Simulation summary

Crystal	Symmetry	System	Theory	Remark	Result
Sc2Fe3Al (0001) surface	#194	outermost layer a half-occupied layer of Al, subsurface Sc	DFT-r2SCAN	-	moment within spheres of topmost atoms (Fe) 2.56 μB
CeRu2Si2 (103) surface	#139	outermost layer Ru, subsurface Si	DFT-r2SCAN	-	moment within spheres of topmost atoms (Ce) 0.97 μB
MnGeO4 (100) surface	#65	outermost layer O, subsurface MnGeO2	r2SCAN+U	-	moment within spheres of topmost atoms (Mn) 2.61 μB
C8H16Mn3N6O16 (011) surface	#2	outermost layer H, subsurface H, OH, OH, OH, ONH, CO and C3H	r2SCAN+U+rVV10	-	moment within spheres of topmost atoms (Mn) 4.23 μB
NpOs2	Fd-3m	(111) surface, ending in half a plane of Os over Np	DFT-r2SCAN	-	moment within spheres of topmost atoms (Os) 0.14 μB; moment within spheres of topmost atoms (Np) 3.77 μB
NiPtO3 (0001) surface	#148	outermost layer Ni, subsurface 3 O	r2SCAN+U	-	moment within spheres of topmost atoms (Ni) 1.54 μB
Mn3Nb6O11 (10-10) surface	#164	outermost layer a half-occupied layer of O, subsurface MnO	r2SCAN+U	-	moment within spheres of topmost atoms (Mn) 3.85 μB
YFe4Ge2 (001) surface	#136	outermost layer YFe4Ge2, subsurface YFe4Ge2	DFT-r2SCAN	-	moment within spheres of topmost atoms (Fe) 2.88 μB
Co5Ga3 (110) surface	#65	outermost layer a half-occupied layer of CoGa, subsurface CoGa and 2 Co	DFT-r2SCAN	-	moment within spheres of topmost atoms (Co) 1.78 μB
Bi2NiCoO6	P21/c	(010) surface, ending in O over O and Bi	DFT-r2SCAN	-	moment within spheres of topmost atoms (Ni) 1.52 μB
K2AgF4	P21/c	(010) surface, ending in F over K	DFT-r2SCAN	-	moment within spheres of topmost atoms (Ag) 0.56 μB
K2FeP2O7	P-421m	(001) surface, ending in 2 K over 2 O	r2SCAN+U	-	moment within spheres of topmost atoms (Fe) 3.37 μB
BaMn3O6	C2/m	(010) surface, ending in BaMn3O6 over BaMn3O6	DFT-r2SCAN	-	moment within spheres of topmost atoms (Mn) 3.12 μB
MnNi3Al2 (10-10) surface	#164	outermost layer NiAl, subsurface MnNi	DFT-r2SCAN	-	moment within spheres of topmost atoms (Ni) 0.33 μB; moment within spheres of topmost atoms (Mn) 3.64 μB
Ni(OH)2 (nickel(II) hydroxide)	#164	(0001) facet, outermost layer H, subsurface O	r2SCAN+U+rVV10	-	moment within spheres of topmost atoms (Ni) 1.72 μB
Ta5Nb4Fe (110) surface	#123	outermost layer Ta5Nb4Fe, subsurface Ta5Nb4Fe	DFT-r2SCAN	-	moment within spheres of topmost atoms (Fe) 2.24 μB
PuRuB2 (001) surface	#62	outermost layer Ru, subsurface Pu	DFT-r2SCAN	-	moment within spheres of topmost atoms (Pu) 4.92 μB
Eu5Pb3 (211) surface	#140	outermost layer Eu, subsurface Eu and Eu	DFT-r2SCAN	-	moment within spheres of topmost atoms (Eu) 6.99 μB
Cu5V2O10	P21/c	(001) surface, ending in Cu over 2 O, CuO and CuVO	DFT-r2SCAN	-	moment within spheres of topmost atoms (Cu) 0.58 μB
C3H8Cl5N2NaO2Os (100) surface	#2	outermost layer H, subsurface H, C (out of CHN), N (out of HNClO), Cl, C, HClO (out of HNClO), H, HN (out of CHN), C, NaOs and H	r2SCAN+rVV10	-	moment within spheres of topmost atoms (Os) 0.96 μB
Sm3MnAlS7	P63	(11-20) surface, ending in half a plane of S over S (out of SmS2), Sm, SmS (out of SmS2), half a plane of S and Sm	DFT-r2SCAN	4f moments left out	moment within spheres of topmost atoms (Mn) 4.00 μB
Cr2C (dichromium carbide)	#58	(010) facet, outermost layer Cr, subsurface C	DFT-r2SCAN	-	moment within spheres of topmost atoms (Cr) 2.44 μB
GdMoO4Cl (001) surface	#12	outermost layer Cl, subsurface Gd, 2 O, O and Mo	DFT-r2SCAN	-	moment within spheres of topmost atoms (Gd) 6.85 μB
Ni2TiO4	Fd-3m	(110) surface, ending in half a plane of NiO2 over NiTiO2	r2SCAN+U	-	moment within spheres of topmost atoms (Ni) 1.61 μB
rock-salt europium(II) sulfide (100) surface	#225	outermost layer EuS, subsurface EuS	r2SCAN+rVV10	-	moment within spheres of topmost atoms (Eu) 6.79 μB
monoclinic MnSb2S4 (10-2) surface	-	outermost layer S, subsurface S, S and Sb	r2SCAN+rVV10	-	moment within spheres of topmost atoms (Mn) 4.25 μB
NiPtIrO6 (10-10) surface	#163	outermost layer PtO2 (out of PtIrO4), subsurface IrO2 (out of PtIrO4) and Ni2O4	DFT-r2SCAN	-	moment within spheres of topmost atoms (Ir) 0.33 μB; moment within spheres of topmost atoms (Ni) 1.44 μB
NaCrSi2O6	C2/c	(100) surface, ending in half a plane of NaCr over O	r2SCAN+U	-	moment within spheres of topmost atoms (Cr) 2.26 μB
güggenite (Cu2MgO3)	-	(001) facet, outermost layer Mg, subsurface O and 2 Cu	DFT-r2SCAN	-	moment within spheres of topmost atoms (Cu) 0.56 μB
XA-type Fe2CoSi (100) surface	-	outermost layer a half-occupied layer of FeSi, subsurface FeCo	DFT-r2SCAN	-	moment within spheres of topmost atoms (Fe) 3.07 μB; moment within spheres of topmost atoms (Co) 1.46 μB
SnV2O6 (10-11) surface	#162	outermost layer O, subsurface O and V	DFT-r2SCAN	-	moment within spheres of topmost atoms (V) 0.55 μB
Mg3MnO2(BO3)2 (11-1) surface	#12	outermost layer O, subsurface O and O	r2SCAN+U	-	moment within spheres of topmost atoms (Mn) 2.59 μB